Within r²SCAN, orthorhombic Hf2ScKO6 (Amm2) (pressure: 10 GPa) is found to have a calculated E_g^dir of 4.234 eV. orthorhombic ordered Hf0.25Ti0.75O2 (Immm) (ε_biax = +1.5% in the (001) plane) was studied in GFN1-xTB (tight binding), where its volume per atom equals 9.9 Å³ per atom. Within GGA-PBEsol, rhombohedral Cd7S4Se3 (R3m) is found to have a conduction-band effective mass of 0.08 m0. Within GGA-PBE, 4H-Si (P6_3/mmc) is found to have a lowest optical phonon frequency at Γ (imaginary shown as negative) of 88.18 cm⁻¹. trigonal ordered Sc0.5Al0.5N (P3m1) (+1.5% [0001] uniaxial strain, lateral dimensions fixed) was studied in HSE, where its calculated E_g^dir equals 4.422 eV. Within GGA-PBE, trigonal GaIn2As3 (P3m1) is found to have a volume per atom of 27.7 Å³ per atom. Within LDA, MnFe2Al (R-3m) (-1% biaxial strain in the (11-20) plane) is found to have a highest spin moment of any atom of 1.928 μB, an E_strain of 3.564 meV per atom and a mean in-plane stress (negative in compression) of -5.454 GPa. rhombohedral FeBi2ScO6 (R3) ((0001) biaxial strain, ε_∥ = +1%, ε_⊥ = 0) was studied in GGA-PBEsol, where its mean nearest-neighbour (NN) spacing equals 2.064 angstrom, its minimum first-shell distance around O equals 1.962 angstrom and its d_max from O to its first coordination shell equals 2.526 angstrom.